{"compound": "pristine Si(001)(2×1)", "system": "band of the bend of SiH bonded to three Si (2 modes per cell) at the reacting site after the step SiH2Cl2(g) → SiHCl2* + H* (at the two atoms of one dimer (bare Si and bare Si)), 2.4 nm² cell", "method": "r2SCAN+rVV10", "remark": "the product may have lower forms", "harmonic wavenumber (intensity-weighted mean) [cm-1]": 618, "harmonic wavenumber with D in place of H [cm-1]": 462}
{"compound": "SiO₂(101) (α-cristobalite, 4.9 single silanols/nm²)", "system": "band of the bend of CH bonded to two C (mixed with the skeletal bend at C bonded to two C and Si; the 6th highest in wavenumber of 7 such; one mode per cell) at the reacting site after the step O-H* + SiPh(OMe)3 → O-SiPh(OMe)2* + MeOH, 1.6 nm² cell", "method": "r2SCAN+rVV10", "remark": "such values missed their lab check in r2SCAN+rVV10; the product may have lower forms", "harmonic wavenumber [cm-1]": 758}